Compound  Space group  System  Functional  Remark  Result  observed
VPtSi  F-43m  -  GGA-PBEsol  -  density of states within about 0.2 eV of the Fermi level 0.797 states/eV per atom; mean Fermi velocity 1.729 10⁵ m/s; spin polarisation near the Fermi level 94.56 %; largest spin moment on one atom 1.004 μB  -
Na6ZnSe2S2  Cmc2_1  -  r2SCAN+D3(BJ)  doubtful: it includes the strain energy of another functional's geometry  energy of formation -1.27 eV/atom  -
Hg(001) surface  Im-3m  3.8 Å film  r2SCAN+D3(BJ)  -  ionization energy 5.56 eV  -
L1₂-ordered AgPd3  -  -  EAM (force field)  -  shear modulus (Hill average) 43.01 GPa; Young's modulus (Hill average) 119.1 GPa; energy of mixing from Ag and Pd in the Fm-3m structure 55.25 meV/atom; Poisson's ratio (Hill average) 0.384; longitudinal speed of sound in a polycrystal 4.427 km/s; transverse speed of sound in a polycrystal 1.918 km/s  -
Bi3Se4  R-3m  2D slab, 1 layer  GGA-PBE  -  density of states within about 0.2 eV of the Fermi level 0.334 states/eV per atom  -
Pb2ZrTiO6  Amm2  (010) surface, 16.1 Å film  MACE-MPA-0 (machine-learned potential)  -  surface energy 0.63 J/m2  -
InAlO3  R32  -  GGA-PBE  -  volume 10.9 Å³/atom  -
Zn4S2SeTe(010) surface  Cm  10.1 Å film  PET-MAD-S 1.6+D3(BJ) (machine-learned potential)  -  surface energy 0.55 J/m2  -
Ta2AsP  Pc  -  GGA-PBEsol  -  density 11.92 g/cm³; mean distance to the nearest neighbour 2.540 Å; lattice constant a 4.776 Å; lattice constant b 4.775 Å; lattice constant c 6.193 Å; β of the conventional cell 112.6 °  -
HfTaTe4  P2/m  substitutional I on the Te site (next to 1 Hf and 2 Ta), 25% I  DFT-LDA  -  density of states within about 0.4 eV of the Fermi level 0.592 states/eV per atom  -
AlN  -  (001) thin film, about 10 Å thick, with In for the outermost Al  LDA (VWN)  -  theoretical band gap 0.49 eV  -
Mg3CdZn2O6  P3m1  -  DFT-LDA  -  lattice constant a 3.262 Å; lattice constant c 15.79 Å  -
alpha-ZrSi  -  neutral Zr vacancy, 32-atom cell  DFT-LDA  -  density of states within about 0.4 eV of the Fermi level 0.408 states/eV per atom  -
Na2IrO3  C2/m  substitutional Al on the Ir site, 16.7% Al  GGA-PBEsol  -  lattice constant a 5.412 Å; lattice constant b 9.358 Å; lattice constant c 5.586 Å; mean distance from the doped site to its 6 nearest neighbours 1.969 Å; change in volume per atom -1.663 %  -
AlB3P4  P-43m  neutral P interstitial, 32-atom cell  HSE06 hybrid DFT  -  theoretical widest gap near the Fermi level 0.600 eV; theoretical gap between filled and empty levels 0.600 eV; net spin moment of the cell 0.999 μB; largest spin moment on one atom 0.160 μB  -
HfTa2NbO8  Imm2  -  GGA-PBE  -  lattice constant a 6.860 Å; lattice constant b 6.978 Å; lattice constant c 6.126 Å; density 8.622 g/cm³; mean distance to the nearest neighbour 2.028 Å; shortest distance between two atoms 1.972 Å  -
Sc3In2N5  R-3m  neutral Sc vacancy (site 2 of 2), 30-atom cell  GGA-PBEsol  -  net spin moment of the cell 0.958 μB; largest spin moment on one atom 0.185 μB  -
bcc Nb  -  neutral Nb interstitial, 32-atom cell, from the pure elements  GGA-PBEsol  -  defect formation energy 5.20 eV  -
RuRhAl2  P4/mmm  neutral Ru vacancy, 32-atom cell  GGA-PBEsol  -  density of states within about 0.4 eV of the Fermi level 0.383 states/eV per atom  -
Na2TaNbO6  R3  -  GGA-PBEsol  -  volume 11.9 Å³/atom  -
MgSn(100) surface  Pmmn  7.1 Å film  DFT-LDA  -  surface energy 0.56 J/m2  -
K3NaSe2O6  P-3  -  GGA-PBEsol  -  mean electronic relative permittivity 2.771; long-wavelength refractive index (mean over directions) 1.665; birefringence (extraordinary less ordinary index) -0.068  -
Sc2SeTe2  R3m  2D slab, 3 layers  PBE+D3(BJ)  -  cleavage energy 0.42 J/m2  -
W2Mo3  C2/m  -  GGA-PBE  -  shortest distance between two atoms 2.740 Å  -
CuInAl  Amm2  substitutional Hg on the In site (next to 9 Al, 4 Cu and 2 In), 8.33% Hg  PBE+D3(BJ)  -  density of states within about 0.4 eV of the Fermi level 0.338 states/eV per atom  -
LaYAl2O6  R32  Ba substituting for Y, 1 in 4  GGA-PBE  -  substitution energy 4.20 eV  -
WMoN2(10-10) surface  P-3m1  4.9 Å film  GGA-PBEsol  -  work function 4.75 eV  -
Ba2ZrTiO6  Fm-3m  -  mBJ  doubtful  hole mass (harmonic mean over directions) 1.458 m_e  -
Ti4C3N  Pm-3m  substitutional Cl on the C site, 1 in 12  GGA-PBEsol  -  lattice constant a 4.316 Å; mean distance from the doped site to its 6 nearest neighbours 2.337 Å; change in volume per atom 3.246 %  -
SnGeSi4N8  Pm  substitutional C on the N site (site 3 of 8), 1 in 16  GGA-PBE  -  theoretical widest gap near the Fermi level 1.346 eV; theoretical gap between filled and empty levels 0.769 eV  -
t-HfO2(100) surface  -  3.5 Å film  PBE0@PBE  -  theoretical smallest direct gap 6.439 eV  bulk HfO2 (phase not stated): smallest direct gap = 5.9 eV
Zintl phase NaTl(001) surface  -  9.3 Å film  PET-OMat-S (machine-learned potential)  -  surface energy 0.31 J/m2  -